First-principles data

orthorhombic Cr₃B₄ (Immm) by rVV10 -> formation enthalpy -0.40 eV per atom [measured: formation enthalpy -281.2 kJ/mol, or -0.4163 eV/atom (orthorhombic, 298 K)]